Simulation summary

Q: What does r²SCAN give for CoMn2Te4 (#12)?
A: The calculated energy band gap is 0.00 eV.

Q: What does r²SCAN give for Sc3AsN (#63)?
A: The heat of formation is -1.50 eV/atom.

Q: What does r²SCAN give for Ba2Zn4GaSi3 (#115)?
A: The shear modulus G is 35.3 GPa, the modulus of elasticity is 89.2 GPa, the Poisson's coefficient ν is 0.26, the density is 5.51 g cm⁻³, the B is 63.2 GPa and the universal anisotropy is 0.15.

Task: estimate the r²SCAN result for La2Ni4SnGe3 (#115).
Answer: heat of formation -0.66 eV/atom